Computed values

We ran r²SCAN on triclinic TiSn$_{3}$Ge$_{4}$O$_{12}$ (space group P-1) and found that its ρ is 4.84 g/cc, its E$_{hull}$ (compound itself excluded from the hull) is 42 meV/atom and its crystal binding energy relative to isolated atoms is 5.05 eV atom⁻¹.
When orthorhombic inverse perovskite Ca$_{3}$GeO (space group Pnma) is calculated with r²SCAN, the ρ is 3.32 g/cc, the E$_{hull}$ (compound itself excluded from the hull) is -21 meV/atom and the crystal binding energy relative to isolated atoms is 4.34 eV atom⁻¹.
When orthorhombic Be$_{2}$BO$_{2}$(BO$_{3}$) (space group Ima2) is calculated with r²SCAN, the ρ is 2.62 g/cc, the E$_{hull}$ (compound itself excluded from the hull) is 10 meV/atom and the crystal binding energy relative to isolated atoms is 6.55 eV atom⁻¹.
We ran r2SCAN+U on rhombohedral CaNi$_{3}$O$_{6}$ (space group R-3) and found that its ρ is 4.43 g/cc and its E$_{hull}$ (compound itself excluded from the hull) is 11 meV/atom.
We ran r2SCAN+rVV10 on monoclinic Na$_{2}$MgSnS$_{4}$ (space group P2/m) and found that its ρ is 3.30 g/cc, its E$_{hull}$ (compound itself excluded from the hull) is 3 meV/atom and its crystal binding energy relative to isolated atoms is 3.69 eV atom⁻¹.
We ran r²SCAN on triclinic LiMgSn$_{2}$Ta$_{3}$WO$_{16}$ (space group P1) and found that its ρ is 7.54 g/cc and its crystal binding energy relative to isolated atoms is 6.23 eV atom⁻¹.
We ran r2SCAN+rVV10 on monoclinic Cs$_{2}$Ag$_{2}$PdTe$_{3}$ (space group P2$_{1}$/m) and found that its ρ is 6.32 g/cc, its E$_{hull}$ (compound itself excluded from the hull) is 68 meV/atom, its crystal binding energy relative to isolated atoms is 3.11 eV atom⁻¹ and its Fermi-level density of states is 0.33 per eV per atom.
When cubic RbKU$_{2}$O$_{6}$ (space group Fm-3m) is calculated with r²SCAN, the ρ is 7.18 g/cc, the E$_{hull}$ (compound itself excluded from the hull) is 1 meV/atom and the crystal binding energy relative to isolated atoms is 6.15 eV atom⁻¹.
When orthorhombic Mo$_{3}$IrZn (space group Cmmm) is calculated with r²SCAN, the ρ is 12.15 g/cc, the E$_{hull}$ (compound itself excluded from the hull) is 115 meV/atom, the crystal binding energy relative to isolated atoms is 5.15 eV atom⁻¹ and the Fermi-level density of states is 0.72 per eV per atom.
We ran r2SCAN+U on orthorhombic MgNiGeO$_{4}$ (space group Imma) and found that its ρ is 5.21 g/cc and its E$_{hull}$ (compound itself excluded from the hull) is -9 meV/atom.
We ran rev-vdW-DF2 on CaSnF6 (space group P-31c) and found that its ρ is 3.67 g/cc and its E$_{hull}$ (compound itself excluded from the hull) is -85 meV/atom.
When FePd3 (space group P-3m1) is calculated with r²SCAN, the ρ is 10.80 g/cc, the E$_{hull}$ (compound itself excluded from the hull) is 49 meV/atom, the crystal binding energy relative to isolated atoms is 4.35 eV atom⁻¹ and the Fermi-level density of states is 0.78 per eV per atom.
We ran r²SCAN on monoclinic Cs$_{2}$Cu$_{4}$ScReTe$_{4}$Se$_{4}$ (space group C2) and found that its ρ is 4.93 g/cc, its E$_{hull}$ (compound itself excluded from the hull) is 152 meV/atom and its crystal binding energy relative to isolated atoms is 3.59 eV atom⁻¹.
We ran r2SCAN+rVV10 on MgSc$_{2}$Se$_{4}$ spinel and found that its ρ is 4.14 g/cc, its E$_{hull}$ (compound itself excluded from the hull) is 1 meV/atom and its crystal binding energy relative to isolated atoms is 4.84 eV atom⁻¹.
Experiment gives LiVO3 (C2/c) a density of 3.0005 g/cm³ (monoclinic). When monoclinic LiVO3 (space group C2/c) is calculated with r2SCAN+U, the ρ is 3.03 g/cc and the E$_{hull}$ (compound itself excluded from the hull) is -2 meV/atom.
We ran r²SCAN on Yb3Ni7B2 (space group R-3m) and found that its ρ is 10.25 g/cc, its E$_{hull}$ (compound itself excluded from the hull) is -44 meV/atom, its crystal binding energy relative to isolated atoms is 4.70 eV atom⁻¹ and its Fermi-level density of states is 0.87 per eV per atom.
When orthorhombic TaNb$_{2}$MoIr$_{2}$Pt$_{6}$ (space group Pmm2) is calculated with r²SCAN, the ρ is 18.07 g/cc, the crystal binding energy relative to isolated atoms is 6.87 eV atom⁻¹ and the Fermi-level density of states is 0.541 per eV per atom.
When Li2Mg30Zn8O39 (space group P4/mmm) is calculated with r²SCAN, the ρ is 4.19 g/cc.
When monoclinic IrSiAsP (space group P2$_{1}$) is calculated with r²SCAN, the ρ is 8.00 g/cc and the crystal binding energy relative to isolated atoms is 5.06 eV atom⁻¹.
When Ti2VO6 (space group P42/mnm) is calculated with r2SCAN+U, the ρ is 4.37 g/cc and the E$_{hull}$ (compound itself excluded from the hull) is 21 meV/atom.
We ran r²SCAN on triclinic La$_{10}$Mg$_{4}$Sn$_{5}$O$_{30}$ (space group P-1) and found that its ρ is 6.53 g/cc, its E$_{hull}$ (compound itself excluded from the hull) is 93 meV/atom and its crystal binding energy relative to isolated atoms is 5.94 eV atom⁻¹.
We ran r2SCAN+rVV10 on hexagonal BaHfAu$_{2}$Ga$_{2}$ (space group P-6m2) and found that its ρ is 10.45 g/cc, its E$_{hull}$ (compound itself excluded from the hull) is 0 meV/atom, its crystal binding energy relative to isolated atoms is 4.42 eV atom⁻¹ and its Fermi-level density of states is 0.53 per eV per atom.
Experiment gives SrBPO5 (P3121) a density of 3.77 g/cm³ (trigonal, experimental density). When stillwellite-type SrBPO$_{5}$ is calculated with r²SCAN, the ρ is 3.75 g/cc, the E$_{hull}$ (compound itself excluded from the hull) is -25 meV/atom and the crystal binding energy relative to isolated atoms is 6.10 eV atom⁻¹.
When orthorhombic Ac$_{3}$TaO$_{7}$ (space group Cmcm) is calculated with r2SCAN+rVV10, the ρ is 8.98 g/cc, the E$_{hull}$ (compound itself excluded from the hull) is 20 meV/atom and the crystal binding energy relative to isolated atoms is 7.25 eV atom⁻¹.